First-principles data

crystal	symmetry	theory	remark	ΔH_mix relative to InGa2AlSb4 (Pm) and InGa2AuSb4 (Pm) [meV per atom]
In2Ga4AlAuSb8	Cm	PBEsol	doubtful: it includes the strain energy of another functional's geometry	1.533